First-principles data

We ran r2SCAN+U on rhombohedral Ra₃Mo₂O₉ (R3̄c) and found that its high-frequency relative permittivity is 4.07, its lowest Γ-point optical vibrational wavenumber is 48 cm-1 and its highest optical phonon frequency for q → 0 including the nonanalytic term is 837 cm-1.
We ran DFT (r2SCAN) on Ca2LuTaO6 (Pc) and found that its high-frequency relative permittivity is 3.97, its lowest Γ-point optical vibrational wavenumber is 67 cm-1 and its highest optical phonon frequency for q → 0 including the nonanalytic term is 754 cm-1.
When Zr3GeO8 (I-42m) is calculated with DFT (r2SCAN), the high-frequency relative permittivity is 4.78, the lowest Γ-point optical vibrational wavenumber is 134 cm-1 and the highest optical phonon frequency for q → 0 including the nonanalytic term is 798 cm-1.